Within DFT (r2SCAN), Al in place of Mo at the MoSi2(110) (tetragonal) / TiN(111) (Ti-terminated) coincidence interface (area per solute 0.71 nm², supercell with 4:9 surface cells, rotation angle 0.1°, in-plane strains in TiN of 0.9% and 0.6%) (remark: not checked against measurements; an idealized interface, with no sites tried inside the TiN; the conductor would break within itself first) is found to have a free-surface segregation energy from a substitutional site in bulk MoSi2 (negative if bound) (solute on the MoSi2 fracture surface) of -3.14 eV.

Within DFT (r2SCAN), Al substituting for Mo at the coincidence interface of tetragonal MoSi2(110) with β-Si3N4(0001) (one solute atom per 0.53 nm², matched at 3:1 surface cells, rotated by 29.9°, Si3N4 strained by 3.1% and 2.8%) (remark: not checked against measurements; an idealized interface, with no sites tried inside the Si3N4; the fracture surfaces are metastable; may not be fully relaxed; holds only for this coverage, as the guest rebuilds the face; includes a transfer of charge that parted faces wouldn't have) is found to have a free-surface segregation energy from a substitutional site in bulk MoSi2 (negative if bound) (solute on the Si3N4 fracture surface) of -4.23 eV.